Calculated properties

Within PBE0@PBE, monoclinic ordered AlP<sub>0.4</sub>As<sub>0.6</sub> (Cm) is found to have a theoretical band gap of 2.7 eV.

Within r²SCAN, a (110)-oriented surface of cubic Cs<sub>2</sub>PdF<sub>6</sub> (Fm-3m) (9.5 Å thin film) is found to have a CBM depth below vacuum of 5.0 eV.

Au substituting for Pt (next to 3 Ge, 4 Pd and 3 Si) in Pt2Pd2GeSi3 (Pm) (25% Au) was studied in AM05, where its mean density of states in a window of roughly ±0.4 eV centred on E<sub>F</sub> equals 0.308 states/eV per atom.

Within rev-vdW-DF2, a (100)-oriented surface of orthorhombic W<sub>2</sub>MoGe<sub>2</sub>Si<sub>4</sub> (Fmm2) (6.9 Å thin film) is found to have a mean density of states in a window of roughly ±0.2 eV centred on E<sub>F</sub> of 0.665 states/eV per atom.